Computed values

Ta diffusion along the coincidence interface of Mo(110) with β-Si3N4(0001), matched at 15:2 surface cells, rotated by 19.5°, Si3N4 strained by 3.6% and 1.5% by RPBE (remark: the same calculation in r2SCAN missed its lab check; an idealized interface) → activation energy for migration of the Ta–vacancy pair on Mo sites along [1̄11] 2.99 eV, activation energy for migration of the Ta–vacancy pair on Mo sites along [11̄2] 2.99 eV, Em of the Ta interstitial/interstitialcy along [1̄11] 4.51 eV, Em of the Ta interstitial/interstitialcy along [11̄2] 4.36 eV